Computed values

* Si2ON2 (space group #36), interstitial cobalt atom: G₀W₀@r²SCAN + r²SCAN relaxation energies (remark: a lower state may be missing; less sure for a partly filled d or f shell; a charge may not be stable; the host's gap may be too narrow; a doubtful quasiparticle; not converged with the cell's size; not checked against measurements) (0/-) charge transition level above the VBM 5.18 eV
* free-standing 2H-WSe2 monolayer with Cu at the W site: HSE06 (remark: such values missed their lab check) (+/0) charge transition level above the VBM 0.17 eV, (+/0) charge transition level below the CBM 1.90 eV, ε(+1/0) − E_vac -5.30 eV, (0/-) charge transition level above the VBM 1.12 eV, (0/-) charge transition level below the CBM 0.96 eV, ε(0/-1) − E_vac -4.36 eV
* fluorite CaF2, substitutional gallium on the calcium site: HSE06 (remark: the host's gap may be too narrow; this method missed its lab check) (+/-) charge transition level above the VBM 5.88 eV, (+/-) charge transition level below the CBM 3.57 eV
* substitutional Sn on the O site in freestanding SnO monolayer: r²SCAN+rVV10 (remark: the same atoms are lower as another defect; such values missed their lab check) (+/0) charge transition level above the VBM 1.01 eV, (+/0) charge transition level below the CBM 2.41 eV, ε(+1/0) − E_vac -4.84 eV, (0/-) charge transition level above the VBM 2.13 eV, (0/-) charge transition level below the CBM 1.28 eV, ε(0/-1) − E_vac -3.72 eV
* baddeleyite-type HfO2, vacancy on the oxygen sublattice, O site with 4 Hf ligands, mean bond length 2.20 Å, net spin moment 0 μB when the charge is 0 and 1 μB when it is -1: r2SCAN (remark: this method missed its lab check) (0/-) charge transition level above the VBM 4.47 eV, (0/-) charge transition level below the CBM 0.12 eV
* beta-Ga2O3 (space group #12), substitutional silver on the gallium site, most stable geometry for each charge state: r2SCAN (remark: not checked against measurements) (+/0) charge transition level above the VBM 0.49 eV, shift per unit pressure of the (+1/0) defect level measured from the valence band edge, ET − EV 15 meV/GPa, pressure coefficient of the energy separation from the (+1/0) level up to the CBM 30 meV/GPa
* Cu atom inserted into amorphous As2Se3, ensemble mean over amorphous models, lowest-energy site in each: r²SCAN+rVV10 on r²SCAN geometries (remark: not checked against measurements; a learned potential made the glass; the guest binds to a flaw of the glass in some cells) (+/-) charge transition level above the VBM 0.65 eV
* hexagonal La2O3 (space group P-3m1), N on O's site, on the 1a site with 6 La + 6 O neighbours at a mean 2.94 Å: r²SCAN with HSE06 band edges (remark: r2SCAN misplaces the host's 4f levels; the host's gap may be too narrow; this method missed its lab check) (3+/2+) charge transition level above the VBM 1.51 eV, (3+/2+) charge transition level below the CBM 3.77 eV, (0/-) charge transition level above the VBM 2.29 eV, (0/-) charge transition level below the CBM 2.99 eV
* 4H-SiC, substitutional gold on the silicon site, h configuration on the Si sublattice, M(q = -2) = 1 μ_B, M(q = -3) = 0 μ_B: DD-r²SCAN (2-/3-) charge transition level above the VBM 2.84 eV, (2-/3-) charge transition level below the CBM 0.66 eV
* V_N–Ge_B pair in isolated 1L h-BN: rev-vdW-DF2 (remark: such values missed their lab check) (2+/+) charge transition level above the VBM -1.65 eV, ε(+2/+1) − E_vac -7.63 eV, (+/0) charge transition level above the VBM -0.04 eV, ε(+1/0) − E_vac -6.01 eV, (0/-) charge transition level above the VBM 3.95 eV, ε(0/-1) − E_vac -2.02 eV
* cubic Y2O3 (space group #206), substitutional tin on the yttrium site, at the 8a Wyckoff position with 6 O nearest neighbours, average distance 2.28 Å: G₀W₀@r²SCAN + r²SCAN relaxation energies (remark: the carriers may be the host's own; a charge may not be stable; the host's gap may be too narrow; not converged with the cell's size; not checked against measurements) (-/2-) charge transition level above the VBM 5.81 eV
* cubic Sc2O3 (space group Ia-3), vacancy of O next to a vacancy of Sc, in its lowest form at each charge: DD-r²SCAN (remark: not checked against measurements) (2-/3-) charge transition level above the VBM 6.06 eV, shift per unit pressure of the (-2/-3) defect level measured from the valence band edge, ET − EV 15 meV/GPa, pressure coefficient of the energy separation from the (-2/-3) level up to the CBM -7 meV/GPa